elemental silicon, point defect Cl<sub>Si</sub>, charge +2, spin 1/2, about C2v symmetry, nucleus: Si with 4 Si at 2.35 to 2.37 Å, 3.54 Å from the atom with the most spin, mean of 4 alike by PBEsol on HSE06 geometries (remark: another electronic state than HSE06's) → net spin on the atom (in its Voronoi cell) 0.006 electrons